- SrPtAs2 [P21/c]: r2SCAN ΔEf -0.93 eV per atom
- monoclinic InCsSe2 [C2/c]: r2SCAN+rVV10 ΔEf -1.16 eV per atom